Computed values

| Crystal | Space group | Method | Magnetic moment [μB per atom] |
|---|---|---|---|
| Ti2VPtN | P4/mmm | r2SCAN meta-GGA | 0.0 |
| CeFeI6 | P-31m | r2SCAN+U+rVV10 | 0.0 |
| Sr7CaMn3Ti5O24 | Cm | r2SCAN+U | 0.0 |
| MnH2Se2O8 | P2_1/c | r2SCAN+U | 0.0 |